DFT results

With rev-vdW-DF2, we obtain for PO adsorbed on Rh(100) (remark: this method missed its lab check) a formation energy (against H2O(g), PH3(g) and H2(g)) of -2.75 eV.